Simulation summary

| Formula | Space group | System | Method | Result |
|---|---|---|---|---|
| trigonal Ni2In3 | P-3m1 | - | PBE | bulk resistivity × MFP, c direction 19.41 10⁻¹⁶ Ω m² |
| monoclinic Ba2LaAg5S6 | C2/m | (001) plane strained biaxially by +2.4% | PBEsol | me* 0.57 m_e |
| orthorhombic WTiO4 | Cmmm | (010) plane strained biaxially by -2% | PBEsol | DOS at the Fermi level 0.590 states/eV per atom |
| CuFe2Sb2O8 | P-1 | - | r2SCAN | largest on-site spin moment 3.670 Bohr magnetons |
| trigonal ScAl3N4 | P3m1 | - | PBE | reciprocal of the direction-averaged inverse hole effective mass 1.362 m_e |
| rhombohedral K3SbTe4 | R3c | -0.8% uniaxial deformation along [11-20] | PBE | average volume per atom 40.6 Å³ per atom |
| monoclinic SnGeC2 | Cm | +1% biaxial strain in (001), no Poisson relaxation | HSE06@PBE | theoretical E_gap 2.65 eV |
| tetragonal Bi2O2Se (bismuth oxyselenide) | I4/mmm | (110) plane strained biaxially by +3.6% | PBEsol | E_strain 21.91 meV per atom; direction-averaged in-plane stress σip (positive for tension) 5.167 GPa |